Simulation summary

## wurtzite BeO [P63mc], B on Be's site next to B on Be's site, charge -1, C1 symmetry
r2SCAN results
length of the shortest B–O bond at the defect center: 1.437 Å
mean B–O distance over 2 neighbors of the defect B with the longer nearest-O distance: 1.518 Å
net spin magnetic moment: 1 μB

## SiO₂(101) (α-cristobalite, single SiOH: 4.9 nm⁻²), B atom (in a molecule with no bond to the surface; bonded to 3 O) of intact adsorbed B(OMe)3, coverage 0.61 per nm²
r2SCAN+rVV10 results
length of the B–O bond: 1.37 Å
height along the surface normal, measured from the adsorbate-free slab's topmost heavy atom: 1.5 Å